Calculated properties

Q: What does HSE06 hybrid DFT give for SrIrIn₂(0 0 1) in Cmcm (film thickness 16.1 Å) (remark: doubtful: it includes the strain energy of another functional's geometry)?
A: The surface energy γ is 0.91 J/m².